Calculated properties

transition-state theory on r2SCAN+rVV10 gives bis(ethylcyclopentadienyl)ruthenium adsorbed on a full inhibitor layer of trimethoxy(propyl)silane (bound by Si(nPr)(OMe)3 + H* → SiC5H13O2* + CH4O; 2.3 per nm²), less one molecule per cell, on hydroxylated m-ZrO2(-111) surface (4.5 bridging OH/nm²) (supercell area of 1.33 nm²) (remark: not checked against measurements; with estimated vibrations) an Arrhenius E_des for intact molecular desorption at 250 °C of 1.08 eV, a lg(A/s⁻¹) for desorption of the undissociated molecule, T = 250 °C of 18.2, a base-10 logarithm of the rate constant for desorption of the intact molecule in s⁻¹ at 150 °C of 5.3, a base-10 logarithm of the rate constant for desorption of the intact molecule in s⁻¹ at 250 °C of 7.8 and a base-10 logarithm of the rate constant for desorption of the intact molecule in s⁻¹ at 350 °C of 9.5.